Simulation summary

We ran DFT (r2SCAN) on BaSO4 [Cmcm, No. 63] and found that its electron effective mass along a is 0.49 m_0, its electron m* (∥ c) is 0.51 m_0 and its m_e* along b is 0.57 m_0.

When Tl2Tb2HfSe6 [C2/m, No. 12] is calculated with r2SCAN+rVV10, the m_e* along b is 0.33 m_0, the m_e* at 18° from [101] is 1.5 m_0 and the m_e* at 9° from [10−1] is 2.7 m_0.

We ran r2SCAN+rVV10 on Cs3PrHo2S6 [C2/m, No. 12] and found that its m_e* along b is 0.45 m_0, its electron effective mass in a direction tilted 3 degrees from the a axis is 0.46 m_0 and its electron effective mass at 3° from the normal to the ab plane is 0.58 m_0.

We ran r2SCAN+rVV10 on CsTiAt3 [P63/mmc] and found that its effective mass of electrons in the (001) plane is 2.1 m_0 and its electron m* (∥ c) is 17 m_0.

We ran DFT (r2SCAN) on Ca3AlTi2Si3O14F [P-1, No. 2] and found that its m_e* along b is 0.79 m_0 and its electron effective mass m* parallel to the reciprocal axis a* is 8.2 m_0.

We ran DFT (r2SCAN) on orthorhombic SrSnO3 [Pnma, No. 62] and found that its electron effective mass along a is 0.33 m_0, its m_e* along b is 0.38 m_0 and its electron m* (∥ c) is 0.40 m_0.

We ran r2SCAN+rVV10 on ordered W0.5Mo0.5Se0.5S1.5 [P-6m2, No. 187] and found that its effective mass of electrons in the (001) plane is 0.45 m_0.

We ran DFT (r2SCAN) on CaHfS3 [Pnma] and found that its electron effective mass along a is 0.46 m_0, its electron m* (∥ c) is 0.64 m_0 and its m_e* along b is 0.66 m_0.

We ran r2SCAN+rVV10 on KTeS3 [P-1, No. 2] and found that its electron effective mass m_e* (6° off the b-axis) is 0.29 m_0, its m_e* at 9° from [101] is 0.43 m_0 and its m_e* at 13° from [1−1−1] is 2.4 m_0.

When Rb4EuI6 [R-3c, No. 167] is calculated with r2SCAN+rVV10, the effective mass of electrons in the (001) plane is 0.41 m_0 and the electron m* (∥ c) is 0.30 m_0.

We ran r2SCAN+rVV10 on Tl2CeScTe4 [P2/m] and found that its electron effective mass along a is 0.58 m_0, its m_e* along b is 0.80 m_0 and its m_e* (⊥ ab) is 38 m_0.

When C14H12Cl2N2 [P21/c] is calculated with r2SCAN+rVV10, the m_e* along b is 3.2 m_0, the m_e* at 25° from [101] is 8.1 m_0 and the m_e* at 16° from [10−1] is 46 m_0.

We ran r2SCAN+rVV10 on SbH2Cl6 [C2/c, No. 15] and found that its m_e* (2° from [001]) is 15 m_0 and its m_e* along b is 17 m_0.

When K2MnTiS4 [Fddd] is calculated with r2SCAN+rVV10, the electron effective mass along a is 1.2 m_0, the m_e* along b is 3.3 m_0 and the electron m* (∥ c) is 39 m_0.

We ran DFT (r2SCAN) on Cs2AgP2O7 [Cc, No. 9] and found that its electron effective mass at 12° from the normal to the ab plane is 2.3 m_0 and its electron effective mass in a direction tilted 12 degrees from the a axis is 26 m_0.

When C14H20CoCuN4O12 [P-1, No. 2] is calculated with r2SCAN+rVV10, the electron effective mass m_e* (4° off the b-axis) is 2.9 m_0, the electron effective mass in a direction tilted 22 degrees from the a axis is 8.3 m_0 and the electron effective mass at 8° from the normal to the ab plane is 25 m_0.